[DD-PBE0 on HSE06 geometries] wurtzite zinc(II) oxide (P6₃mc, no. 186), C_O, charge +1, spin 3/2, about C3v symmetry, nucleus: O with 4 Zn at 1.93 to 2.00 Å, 3.22 Å from the atom with the most spin, mean of 9 alike (remark: this charge is never the stable one): isotropic ¹⁷O HFCC = -3.43 MHz, anisotropic part b of the ¹⁷O hyperfine interaction (A∥ = a_iso + 2b) = -2.66 MHz, e²qQ/h for ¹⁷O = -0.65 MHz, spin density integrated over the atom's Voronoi cell = 0.042 electrons
[r²SCAN] low-density amorphous InGaZnO₄ (5.24 g/cm³), Ga atom (bonded to 5 O; 2.76 Å from the defect) at interstitial H (charge -1; as a hydroxyl; nearest metals In at 2.6 Å, In at 2.6 Å, Ga at 2.7 Å, Ga at 2.8 Å and In at 2.8 Å) (remark: not checked against measurements; a learned potential made the glass; metals trap two of the electrons, and in HSE06 such forms are almost never as stable as charge +1; without the cell's charged background, about 0.2 eV higher per unit of positive charge; with the core hole its sign may differ): Ga 1s BE shift (initial state only) vs. mean Ga BE of the defect-free film = 0.27 eV, Ga 1s BE shift (initial state only, same atom, defective minus pristine) = -0.32 eV
[r2SCAN+rVV10] clean Ru(0001) surface, reaction Hf(NEtMe)4 → C12H31HfN4* + H* (by C-H scission; Hf(NEtMe)4 = tetrakis(ethylmethylamido)hafnium) at a full inhibitor layer of pyridine (bound by pyridine → pyridine*; 2.5 per nm²), less one molecule per cell,, lateral cell area: 1.57 nm²: length of the reacting C–H bond in the transition-state structure = 1.64 angstrom, length of the reacting H–Ru bond in the transition-state structure = 1.70 angstrom, length of the reacting C–Ru bond in the transition-state structure = 2.48 angstrom
[GGA-PBEsol] Ag (Fm-3m), 1/2⟨110⟩ edge dislocation, Burgers vector 1/2⟨110⟩, line along ⟨112⟩, glide plane (111), dipole array with cores 25 Å apart (remark: not checked against measurements; includes a splitting whose width the cell sets): dislocation core energy per unit length (core radius rc = b) = 0.046 eV/Å
[HSE06 ΔSCF on r2SCAN+rVV10 geometries] hydroxylated monoclinic ZrO2(-111), with 4.5 bridging OH per nm², Zr atom (in C4H13N2OZr; bonded to 2 N and O, and to 2 O of the surface) of the adsorbed product of the step O-Zr(NMe2)3* + H2O → O-Zr(NMe2)2(OH)* + HNMe2 (earlier: Zr(NMe2)4 binds at O-H and loses NMe2 as HNMe2), coverage 0.75 per nm² (remark: not checked against measurements; the product may have lower forms; less sure for a transition metal in a compound): core-level Zr 3d5/2 binding-energy shift (relative to Zr bonded to 4 N in gaseous Zr(NMe2)4) = 0.34 eV
[r2SCAN ΔSCF] diamond cubic silicon, (Al_Si–Naᵢ) defect complex, charge 0, atom: Na with 1 Al at 2.53 Å and 9 Si at 2.53 to 2.79 Å, part of the defect (remark: such values missed their lab check, which had only other elements; one k-point can split like atoms by about 0.3 eV): Na 1s core-level shift with respect to the sodium interstitial in the +1 charge state = -0.49 eV, initial-state term of ΔEB(Na 1s) (reference: interstitial Na, defect charge +1) = -0.48 eV, final-state relaxation contribution to the Na 1s BE shift (reference: Na interstitial at charge +1) = -0.01 eV
[GGA-PBEsol] 4-formula-unit SrTiO₃ perovskite supercell with 1 La substituted for Sr and 1 Al for Ti, minimum-energy configuration among those tried, (001) film, biaxial strain ε∥ = 0%, SG P1, apc ≤ bpc (remark: not checked against measurements; for one orientation of the dopants; omits the quantum motion that keeps real SrTiO3 non-polar; includes local shifts around the defects): average a-axis polar displacement of titanium atoms = 0.004 angstrom, mean polar displacement Δ_Ti along b = 0.028 angstrom, mean Ti polar displacement along the c axis = 0.005 angstrom
[r²SCAN] O at an interstitial site in amorphous In-Ga-Zn oxide (In:Ga:Zn = 5:1:6 at. ratio), charge -2, as an oxide ion, with O bonded to Ga at 1.92 Å, Zn at 1.98 Å, In at 2.16 Å (remark: a learned potential made the glass): highest defect-mode frequency in the harmonic, fixed-host approximation = 540 cm-1, net Bader charge of that oxygen atom = -1.30 e